First-principles data

Formula & Space group & System & Functional & Remark & Result \\
\hline
m-ZrO$_2$ & - & substitutional Fe on the Zr site, charge -1, spin 5/2, about C1 symmetry, nucleus: Zr with 7 O at 2.03 to 2.31 Å, 3.83 Å from the atom with the most spin & hybrid DFT (HSE06) & not checked against measurements & quadrupole interaction constant eQV_zz/h for zirconium-91 -24.9 MHz; EFG asymmetry parameter η 0.16 \\
monoclinic ZrHfO$_4$ & Pc & zirconium–oxygen divacancy, polar orthorhombic phase, Hf and Zr in alternate (001) planes, charge -1, spin 1/2, on the O site with 1 Hf and 2 Zr at a mean 2.11 Å, about C1 symmetry, nucleus: Zr with 7 O at 2.07 to 2.27 Å, 3.79 Å from the atom with the most spin & r²SCAN on HSE06 geometries & this charge is never the stable one & quadrupole interaction constant eQV_zz/h for zirconium-91 16.3 MHz; integrated spin magnetization in the atom's Voronoi volume 0.004 electrons \\